| compound | space group | system | method | remark | result |
|---|---|---|---|---|---|
| zinc-blende silicon carbide | - | Si vacancy neighboring a substitutional O impurity at the C site, 3C polytype, charge -1, spin 1/2, about Cs symmetry, nucleus: C with 3 Si at 1.78 to 1.80 Å, 3.31 Å from the atom with the most spin, mean of 2 alike | r2SCAN on HSE06 geometries | - | net spin within the atom's Voronoi cell 0.079 electrons |
| monoclinic HfO2 | P21/c | C on O's site next to C on O's site, charge -1, spin 1/2, on the O site with 4 Hf at a mean 2.20 Å and the O site with 3 Hf at a mean 2.08 Å, about C1 symmetry, nucleus: Hf with 6 O at 2.07 to 2.27 Å and 1 C at 2.35 Å, 3.7 Å from the atom with the most spin | hybrid DFT (HSE06) | - | net spin within the atom's Voronoi cell 0.051 electrons; spin-up minus spin-down s occupation in the atom's PAW sphere 0.001 electrons; PAW-sphere p spin population of the atom 0.002 electrons; d-orbital spin population in the atom's PAW sphere 0.041 electrons |
| Si (silicon) | - | C interstitial, charge -1, spin 1/2, about Cs symmetry, nucleus: Si with 4 Si at 2.32 to 2.36 Å, 3.68 Å from the atom with the most spin, mean of 2 alike | PBEsol on HSE06 geometries | - | net spin within the atom's Voronoi cell 0.025 electrons |
| GaN (gallium(III) nitride) | - | Ga vacancy neighboring a substitutional Si impurity at the Ga site, charge -1, spin 1/2, about C1 symmetry, nucleus: Si with 4 N at 1.69 to 1.81 Å, part of the defect, 5.15 Å from the atom with the most spin | r2SCAN on HSE06 geometries | - | net spin within the atom's Voronoi cell 0.000 electrons |
| low quartz (silicon dioxide) | - | substitutional F impurity at the O site neighboring a substitutional C impurity at the Si site, charge 0, spin 1/2, about C1 symmetry, nucleus: F with 1 Si at 1.58 Å, part of the defect, 2.85 Å from the atom with the most spin | hybrid DFT (HSE06) | - | net spin within the atom's Voronoi cell 0.002 electrons |
| β-Si3N4 | P63/m | Ti on Si's site next to a vacancy of N, charge -3, spin 1, on the N site with 3 Si at a mean 1.74 Å, about Cs symmetry, nucleus: Si with 4 N at 1.66 to 1.76 Å, 3.3 Å from the atom with the most spin | r2SCAN on HSE06 geometries | the ground state is unsure | net spin within the atom's Voronoi cell 0.006 electrons |
| sinoite (disilicon dinitride oxide) | - | Si vacancy, charge -1, spin 1/2, about C1 symmetry, nucleus: Si with 1 O at 1.63 Å and 3 N at 1.71 to 1.74 Å, 1.71 Å from the atom with the most spin, the lower in isotropic coupling's size of 2 such | r2SCAN on HSE06 geometries | this charge is never the stable one | net spin within the atom's Voronoi cell 0.004 electrons |
| cubic diamond (carbon) | - | substitutional Al, charge 0, spin 1/2, about C3v symmetry, nucleus: C with 4 C at 1.50 to 1.56 Å, 1.5 Å from the atom with the most spin, mean of 3 alike | r2SCAN on HSE06 geometries | - | net spin within the atom's Voronoi cell 0.012 electrons |